When CaAu6Al4 (P-6m2) is calculated with DFT (r2SCAN), the density is 11.09 g cm⁻³, the energy of cohesion is 3.85 eV/atom and the total DOS at the Fermi energy is 0.31 per eV per atom. When ZnZrN2 (Pna2_1) is calculated with DFT (r2SCAN), the density is 5.65 g cm⁻³, the formation energy with respect to competing phases is 59 meV per atom and the energy of cohesion is 5.24 eV/atom. When LaAu5Cd (I-4m2) is calculated with DFT (r2SCAN), the density is 14.33 g cm⁻³, the formation energy with respect to competing phases is -6 meV per atom, the energy of cohesion is 3.70 eV/atom and the total DOS at the Fermi energy is 0.38 per eV per atom. When Ra2Nb5O9 (P4/mmm) is calculated with DFT (r2SCAN), the density is 8.06 g cm⁻³, the formation energy with respect to competing phases is -13 meV per atom, the energy of cohesion is 6.55 eV/atom and the total DOS at the Fermi energy is 0.14 per eV per atom. When Hf2TaMn3 (P6_3/mmc) is calculated with r2SCAN+rVV10, the density is 11.85 g cm⁻³, the formation energy with respect to competing phases is 12 meV per atom, the energy of cohesion is 5.49 eV/atom and the total DOS at the Fermi energy is 0.76 per eV per atom. When ScO2 (C2/m) is calculated with DFT (r2SCAN), the density is 4.04 g cm⁻³, the formation energy with respect to competing phases is 77 meV per atom and the energy of cohesion is 6.38 eV/atom. When Ba3IrO6 (C2/m) is calculated with DFT (r2SCAN), the density is 6.91 g cm⁻³, the formation energy with respect to competing phases is -8 meV per atom and the energy of cohesion is 5.25 eV/atom. As measured, Sb2Se3 (Pnma) has a cohesive energy of 2.82 eV per atom (heats of formation). As measured, Sb2Se3 (orthorhombic, Pnma) has a density of 5.81 g/cm³. When Sb2Se3 (P-31m) is calculated with DFT (r2SCAN), the density is 3.54 g cm⁻³, the formation energy with respect to competing phases is 105 meV per atom and the energy of cohesion is 2.72 eV/atom. When Nb12GaAl3 (Pmmm) is calculated with DFT (r2SCAN), the density is 7.57 g cm⁻³, the formation energy with respect to competing phases is 37 meV per atom, the energy of cohesion is 5.90 eV/atom and the total DOS at the Fermi energy is 1.44 per eV per atom. When DyTiSi (P4/nmm) is calculated with DFT (r2SCAN), the density is 6.43 g cm⁻³, the formation energy with respect to competing phases is -34 meV per atom and the total DOS at the Fermi energy is 0.41 per eV per atom. When TlSrAsO4 (P2_12_12_1) is calculated with DFT (r2SCAN), the density is 6.46 g cm⁻³, the formation energy with respect to competing phases is 6 meV per atom and the energy of cohesion is 4.59 eV/atom. We ran DFT-PBEsol on Ba2IrO4 (I4/mmm) and found that its density is 8.42 g cm⁻³, its formation energy with respect to competing phases is 14 meV per atom and its total DOS at the Fermi energy is 0.52 per eV per atom. We ran DFT (r2SCAN) on Pb2TeSe (R-3m) and found that its density is 8.04 g cm⁻³, its formation energy with respect to competing phases is 8 meV per atom and its energy of cohesion is 3.19 eV/atom. When Mg32WPt16Sn15 (Fmm2) is calculated with DFT (r2SCAN), the density is 7.85 g cm⁻³, the formation energy with respect to competing phases is 65 meV per atom, the energy of cohesion is 3.71 eV/atom and the total DOS at the Fermi energy is 0.25 per eV per atom. We ran r2SCAN+rVV10 on Li2Ag5Cd5 (P3m1) and found that its density is 8.68 g cm⁻³, its formation energy with respect to competing phases is 16 meV per atom, its energy of cohesion is 2.28 eV/atom and its total DOS at the Fermi energy is 0.27 per eV per atom. When SnSi23Se48 (C2) is calculated with rev-vdW-DF2, the density is 3.75 g cm⁻³ and the formation energy with respect to competing phases is 24 meV per atom. When GdCoAl5 (Cmcm) is calculated with r2SCAN+rVV10, the density is 4.51 g cm⁻³, the formation energy with respect to competing phases is 258 meV per atom, the energy of cohesion is 4.20 eV/atom and the total DOS at the Fermi energy is 0.48 per eV per atom. When Sc3ZrN4 (Cmmm) is calculated with r2SCAN+rVV10, the density is 5.11 g cm⁻³, the formation energy with respect to competing phases is -1 meV per atom, the energy of cohesion is 6.97 eV/atom and the total DOS at the Fermi energy is 0.15 per eV per atom. When Zr4C2O (C2/m) is calculated with DFT (r2SCAN), the density is 6.62 g cm⁻³, the formation energy with respect to competing phases is -14 meV per atom, the energy of cohesion is 7.33 eV/atom and the total DOS at the Fermi energy is 0.28 per eV per atom. We ran DFT (r2SCAN) on CaYSi2 (Amm2) and found that its density is 3.42 g cm⁻³, its formation energy with respect to competing phases is 41 meV per atom, its energy of cohesion is 4.60 eV/atom and its total DOS at the Fermi energy is 0.55 per eV per atom. When Ti2V4O9 (P-3c1) is calculated with DFT (r2SCAN), the density is 4.84 g cm⁻³, the formation energy with respect to competing phases is -13 meV per atom and the energy of cohesion is 6.47 eV/atom. When Zr5AgSb3 (P63/mcm) is calculated with DFT (r2SCAN), the density is 7.99 g cm⁻³, the formation energy with respect to competing phases is -13 meV per atom, the energy of cohesion is 5.04 eV/atom and the total DOS at the Fermi energy is 0.49 per eV per atom. We ran DFT (r2SCAN) on Pr2PdO4 (Cmce) and found that its density is 7.26 g cm⁻³ and its formation energy with respect to competing phases is 22 meV per atom. When Rb2HgO2 (I4/mmm) is calculated with DFT (r2SCAN), the density is 5.50 g cm⁻³, the formation energy with respect to competing phases is -248 meV per atom and the energy of cohesion is 2.68 eV/atom.